Computed values

Formula; Space group; System; Method; Longest Cd–X distance (X = first-shell neighbor) [Å]; Strain averaged over the two transverse directions [%]
CdCuZnTe3; Imm2, no. 44; +1% [010] uniaxial strain; DFT (PBEsol); 2.793; -0.375